Simulation summary

| Crystal | Symmetry | Case | Functional | Remark | Result | experiment |
|---|---|---|---|---|---|---|
| polar orthorhombic ZrO₂ | - | Mo-on-Zr substitution (MoZr) | G₀W₀@r2SCAN + r2SCAN relaxation energies | less sure for a partly filled d or f shell; the host's gap may be too narrow; not converged with the cell's size; not checked against measurements | (2+/+) defect level above the top of the valence band 2.33 eV | - |
| 4H-SiC | P63mc | Pt on Si's site, in its lowest form at each charge | HSE | the spin is unsure; not checked against measurements | (0/-) defect level above the top of the valence band 1.75 eV; shift per unit pressure of the (0/-1) defect level measured from the valence band edge, E_T − E_V 6 meV/GPa; pressure coefficient of the (0/-1) transition level relative to the conduction band, as depth below the CBM -4 meV/GPa | - |
| diamond cubic Si | - | Ta substitutional (TaSi), global-minimum configuration found for each charge state | HSE | - | (+/0) defect level above the top of the valence band 0.36 eV; shift per unit pressure of the (+1/0) defect level measured from the valence band edge, E_T − E_V 60 meV/GPa; pressure coefficient of the (+1/0) transition level relative to the conduction band, as depth below the CBM -77 meV/GPa | Si (Fd-3m): defect level above the valence band 0.58 eV (for Ta, donor) |
| monoclinic HfO₂ | - | Ag interstitial defect (Agᵢ), N↑ − N↓ equivalent to 0 μB at q = +1 and 1 μB at q = 0 | r²SCAN | one charge is never the lowest (negative U); this method missed its lab check | (+/0) defect level above the top of the valence band 4.13 eV; (+/0) defect level below the bottom of the conduction band 0.45 eV | - |
| Tl interstitial in hydrogenated amorphous silicon carbonitride (a-SiCN:H, 39 at.% H) | - | mean of per-cell minimum-energy sites | PBEsol on r2SCAN geometries | not checked against measurements; the glass is a bond-switching model; a charge between them is left out, as it didn't stay on the guest; inside a band | (3+/+) defect level above the top of the valence band -0.57 eV | - |
| additional calcium atom in an a-C:H matrix with 36 atomic percent hydrogen | - | mean of per-cell minimum-energy sites | r²SCAN | not checked against measurements; the glass is a bond-switching model; charge or spin leaves the guest in some cells; an electronic state is unsure | (+/0) defect level above the top of the valence band 1.47 eV | - |
| Mo_i in Si-rich a-SiN:H with 13 at.% H | - | mean of per-cell minimum-energy sites | DD-PBE0 on r2SCAN geometries | not checked against measurements; the glass is a bond-switching model; charge or spin leaves the guest in some cells | (3+/2+) defect level above the top of the valence band 0.21 eV | - |
| zircon (ZrSiO₄) | - | P-on-Zr substitution (PZr) | r2SCAN with HSE06 band edges | a charge may not be stable; an unsure finite-size correction; the carriers may be the host's own; the host's gap may be too narrow; this method missed its lab check | (2-/3-) defect level above the top of the valence band 6.24 eV; (2-/3-) defect level below the bottom of the conduction band 0.21 eV | - |
| an adatom of Al on free-standing monolayer GaS | - | - | rev-vdW-DF2 | such values missed their lab check | (0/-) defect level above the top of the valence band 2.06 eV; (0/-) defect level below the bottom of the conduction band 0.37 eV; Fermi-level position of the 0/-1 charge-state transition, with the vacuum level as zero -4.38 eV | - |
| ordered Hf₀.₅Zr₀.₅O₂ | Pc, #7 | Ta-on-Hf substitution (TaHf), ordered alloy, lowest-energy configuration for each charge state | HSE | not checked against measurements | (0/-) defect level above the top of the valence band 5.10 eV; shift per unit pressure of the (0/-1) defect level measured from the valence band edge, E_T − E_V 17 meV/GPa; pressure coefficient of the (0/-1) transition level relative to the conduction band, as depth below the CBM -6 meV/GPa | - |
| CO substituting for S in freestanding monolayer 2H-MoS₂ | - | - | rev-vdW-DF2 | such values missed their lab check | (-/2-) defect level above the top of the valence band 2.28 eV; (-/2-) defect level below the bottom of the conduction band -0.55 eV; Fermi-level position of the -1/-2 charge-state transition, with the vacuum level as zero -3.88 eV | - |
| alpha-Al₂O₃ | - | Gd-on-Al substitution (GdAl) | HSE | a charge may not be stable; the carriers may be the host's own; the host's gap may be too narrow; 4f levels left out | (2+/+) defect level above the top of the valence band 0.37 eV; (2+/+) defect level below the bottom of the conduction band 7.74 eV | - |
| C-type Y₂O₃ | - | B-on-O substitution (BO) | G₀W₀@r2SCAN + r2SCAN relaxation energies | a charge may not be stable; the carriers may be the host's own; the host's gap may be too narrow; not converged with the cell's size; not checked against measurements | (2-/3-) defect level above the top of the valence band 5.73 eV | - |
| anatase TiO2 | I41/amd | interstitial H | DD-RSH-CAM | this method missed its lab check | (+/0) defect level above the top of the valence band 4.35 eV; (+/0) defect level below the bottom of the conduction band 0.31 eV | - |
| zinc-blende Ge₀.₅Si₀.₅ | - | Zn interstitial defect (Znᵢ) | HSE | a lower state may be missing; a charge may not be stable; this method missed its lab check | (2+/+) defect level above the top of the valence band 0.17 eV; (2+/+) defect level below the bottom of the conduction band 0.92 eV | - |
| alpha-Si₃N₄ | - | S-on-N substitution (SN), at the 6c position, 3 × Si at ⟨d⟩ = 1.73 Å | HSE | the host's gap may be too narrow; this method missed its lab check | (+/-) defect level above the top of the valence band 4.19 eV; (+/-) defect level below the bottom of the conduction band 1.94 eV; (-/3-) defect level above the top of the valence band 5.17 eV; (-/3-) defect level below the bottom of the conduction band 0.97 eV | - |
| ZnInGaO4 | R3m | Zr on In's site | r2SCAN with HSE06 band edges + a hydrogenic model with r2SCAN's band mass | less sure for a partly filled d or f shell; the host's gap may be too narrow; this method missed its lab check | (+/0) defect level above the top of the valence band 3.00 eV; (+/0) defect level below the bottom of the conduction band 0.03 eV | - |
| c-BN | - | Ta interstitial defect (Taᵢ) | DD-RSH-CAM | a lower state may be missing; spin-orbit coupling matters here, and is left out; less sure for a partly filled d or f shell; the guest may have taken a host atom's site; this method missed its lab check | (4+/3+) defect level above the top of the valence band 1.59 eV; (4+/3+) defect level below the bottom of the conduction band 4.95 eV | - |
| sinoite (Si₂ON₂) | - | Zn-on-Si substitution (ZnSi) | r2SCAN with HSE06 band edges + a polaron self-interaction correction | an unsure finite-size correction; the host's gap may be too narrow; the carriers probably lie mostly on the host's atoms | (-/2-) defect level above the top of the valence band 2.57 eV; (-/2-) defect level below the bottom of the conduction band 4.05 eV | - |
| MgAl2O4 spinel | Fd-3m | interstitial Cu | DD-RSH-CAM | a lower state may be missing; less sure for a partly filled d or f shell; the host's gap may be too wide; this method missed its lab check | (3+/2+) defect level above the top of the valence band 1.10 eV; (3+/2+) defect level below the bottom of the conduction band 8.13 eV; (2+/+) defect level above the top of the valence band 4.65 eV; (2+/+) defect level below the bottom of the conduction band 4.58 eV; (+/-) defect level above the top of the valence band 8.26 eV; (+/-) defect level below the bottom of the conduction band 0.97 eV | - |
| wurtzite AlN | - | C–B defect pair (CN–BAl), global-minimum configuration found for each charge state | r²SCAN | not checked against measurements | (2+/0) defect level above the top of the valence band 0.50 eV; shift per unit pressure of the (+2/0) defect level measured from the valence band edge, E_T − E_V -19 meV/GPa; pressure coefficient of the (+2/0) transition level relative to the conduction band, as depth below the CBM 61 meV/GPa | - |
| an extra Cu atom in borophosphosilicate glass with three B and two P to 14 Si | - | mean over cells' lowest sites | PBEsol on r2SCAN geometries | not checked against measurements; the glass is a bond-switching model; inside a band | (2+/+) defect level above the top of the valence band -0.24 eV | - |
| alpha-SnO | - | Ta interstitial defect (Taᵢ) | HSE | an unsure finite-size correction; a lower state may be missing; spin-orbit coupling matters here, and is left out; less sure for a partly filled d or f shell; a charge may not be stable; this method missed its lab check | (3+/2+) defect level above the top of the valence band 0.03 eV; (3+/2+) defect level below the bottom of the conduction band 0.31 eV; (2+/+) defect level above the top of the valence band 0.19 eV; (2+/+) defect level below the bottom of the conduction band 0.15 eV; (+/0) defect level above the top of the valence band 0.22 eV; (+/0) defect level below the bottom of the conduction band 0.12 eV | - |
| 2H-WS₂ | P6₃/mmc, #194 | Ru interstitial defect (Ruᵢ) | HSE | a lower state may be missing; less sure for a partly filled d or f shell; a charge may not be stable; this method missed its lab check | (2+/+) defect level above the top of the valence band 0.29 eV; (2+/+) defect level below the bottom of the conduction band 1.30 eV; (+/0) defect level above the top of the valence band 0.49 eV; (+/0) defect level below the bottom of the conduction band 1.10 eV; (-/2-) defect level above the top of the valence band 1.37 eV; (-/2-) defect level below the bottom of the conduction band 0.22 eV | - |